First-principles data

LiMgSc8Ag2Zn4 (P2/m) by DFT (PBEsol) → ΔE_f -0.24 eV atom⁻¹